Calculated properties

wurtzite GaN with Sr on 25% of the cation sites and Ge on 25% of the cation sites, stress-free, one quasi-random Ga24Sr12Ge12N48 cell, single domain by r2SCAN (remark: not checked against measurements; the gap is narrow, which makes responses unsure) => piezoelectric constant e33 0.77 C/m², piezoelectric constant e31 -0.10 C/m², piezoelectric constant e15 -0.10 C/m², piezoelectric constant e31,f of a clamped film -0.38 C/m²